RPBE on r2SCAN geometries run on clean (0001)-oriented ruthenium surface, one impact of a neutral 25 eV F atom, normal incidence, impact line 0.77 Å from a top Ru atom and 1.30 Å from another Ru atom 2.0 Å below the top, slab at 0 K, at peak force on the projectile (remark: not checked against measurements; one trajectory, not a mean) finished: potential energy with respect to the substrate at rest and the projectile at infinite separation = 14.62 eV
DFT-r2SCAN run on amorphous InGaO_x (In/Ga = 2/1), 13 O atoms (those within 4 Å of the defect) at an O vacancy holding one H (charge +1; as H on metal; the missing O was bonded to 4 In; nearest metals In at 2.0 Å, In at 2.3 Å, In at 2.4 Å, In at 2.5 Å and In at 3.3 Å) (remark: not checked against measurements; a learned potential made the glass; includes a lasting rearrangement of the glass; without the cell's charged background, about 0.2 eV higher per unit of positive charge) finished: site-averaged initial-state O 1s CLBE shift relative to the same sites without the defect = 0.02 eV
r2SCAN+rVV10 run on SiHCl3 adsorbate on Si(110) with a complete Si–H termination layer, not dissociated, surface concentration 0.80E14 cm-2 finished: substrate deformation energy E_def,sub = 0.00 eV, adsorbate distortion energy = 0.00 eV, adsorbate-surface interaction energy E_int at the adsorbed geometry = -0.28 eV, change in nonlocal dispersion energy on adsorption = -0.22 eV, ΔE_ZPE on adsorption = 0.01 eV, ω_max of the adsorbate (harmonic) = 2300 cm^-1
rev-vdW-DF2 run on hydroxylated α-quartz SiO2(0001) with 9.7 geminal Si–OH per nm², band of the antisymmetric C-H stretch of CH3 bonded to Si (6 modes per cell) at the reacting site after the step O-H* + SiMe3(NMe2) → O-SiMe3* + HNMe2, 1.4 nm² surface cell (remark: not checked against measurements; the product may have lower forms) finished: out-of-plane IR intensity per cell = 13 km/mol